We ran PBEsol on ZrNbFe (Pmmn) (2 + 2 superlattice) and found that its mean distance from Zr to its 14 nearest neighbours is 2.992 Å.